Task: estimate the WC result for Al2MgCSi (P3m1) (at 3 GPa).
Answer: calculated bandgap energy 0.00 eV

Task: estimate the HSE06@PBE result for MgHgW2O8 (P2).
Answer: calculated bandgap energy 4.04 eV

Q: What does GGA-PBE give for Sc3InAl2N6 (Cm) (-0.75% biaxial strain in the (001) plane)?
A: The calculated bandgap energy is 1.18 eV.

Task: estimate the GGA-PBE result for Ni2Cu3 (C2/m) (+0.75% biaxial strain in the (100) plane).
Answer: calculated bandgap energy 0.00 eV